First-principles data

Formula & Symmetry & Functional & Elastic shear modulus [GPa] & Tensile modulus [GPa] & expt. \\
\hline
rhombohedral F$_{3}$Mo & R$\bar{3}$c, rhombohedral & r²SCAN+U & 20 & 48 & - \\
monoclinic BiS$_{6}$Sb$_{3}$ & P2$_{1}$/m, monoclinic & r²SCAN+rVV10 & 17 & 44 & - \\
monoclinic Ca$_{2}$FeN$_{2}$ & C2/m, monoclinic & r2SCAN meta-GGA & 45 & 114 & - \\
tetragonal Ta$_{3}$W$_{2}$ & I4/mmm, tetragonal & r²SCAN+rVV10 & 68 & 186 & Ta0.6W0.4 (alloy, Im-3m): Young's modulus = 290 GPa (polycrystal, powder metallurgy, read from smoothed curve) \\